Computed values

Crystal	Symmetry	Method	E_f [eV/atom]
Ga6NP3As2	Pm	PET-MAD-S 1.6 (machine-learned potential)	-0.38